Ti4C3O in Cmmm; MGGAC; density of states within about 0.2 eV of the Fermi energy: 0.299 states/eV per atom